DFT results

In experiments on Be2W (P63/mmc), the density is 10.744 g/cm³ (X-ray density) and a = 4.446, c = 7.289 Å (MgZn2 type (C14), X-ray diffraction).
Q: What does DFT-r2SCAN give for C14 Be2W [P63/mmc]?
A: The D_calc is 10.75 g/cc, the average nearest-neighbor distance is 2.330 Å, the a-axis lattice constant is 4.441 Å, the lattice parameter c is 7.304 Å and the average distance from the W site to its 16 nearest neighbors is 2.636 Å.